First-principles data

We ran r²SCAN on the C_O-S_O complex in m-hafnium(IV) oxide (charge +1, at a 3-fold site of O, C1 symmetry, atom: the defect's C, with 1 S, 3 Hf and 2 O as neighbours) and found that its Einstein wavenumber ν̃_E in the stiffest direction with the remaining atoms held fixed is 767 1/cm, its second-highest vibrational wavenumber from the single-atom partial Hessian (all other atoms frozen) is 626 1/cm and its lowest vibrational wavenumber from the single-atom partial Hessian (all other atoms frozen) is 388 1/cm. When the surface reaction CH3C(CH2)(O)C(CH2)CH2(ads) + O(ads) → CH3C(CH2)(O)C(CH)CH2(ads) + OH(ads) on Ru(10-11) is calculated with r²SCAN+rVV10//rev-vdW-DF2 (remark: not checked against measurements), the reaction energy for separately adsorbed reactants and products is 0.26 eV. We ran harmonic transition-state theory on r²SCAN+rVV10//rev-vdW-DF2 on the loss of one F atom from adsorbed AlHF to the Rh(111) surface, leaving AlH* and F* (remark: the same calculation in rev-vdW-DF2 missed its lab check on barriers; a bond is so stretched that an adsorbate may be little more than its pieces; the slab's lower magnetic state isn't used) and found that its log10 of the forward rate constant in s⁻¹ at 200 °C is -13.0, its log10 of the forward rate constant in s⁻¹ at 300 °C is -8.5 and its log10 of the forward rate constant in s⁻¹ at 400 °C is -5.4. We ran r²SCAN ΔSCF on r²SCAN+rVV10 geometries on a surface Al atom (bonded to F and 4 O, and to F of the adsorbate; 3.3 Å below the adsorbate-free surface's top heavy atom) beside intact adsorbed BF3 on amorphous Al2O3 with 7.2 F per nm² (coverage 0.90 per nm²) (remark: its lab check passed, but had no case like this; one small patch, and a learned potential made the glass; the surface is metastable, as it has a lower form; a bond of the surface opens) and found that its Al 2p3/2 binding energy shift relative to the substrate peak is 0.39 eV, its ΔBE_initial(Al 2p3/2) vs. substrate peak is 0.23 eV and its Al 2p3/2 final-state shift vs. the substrate line is 0.16 eV.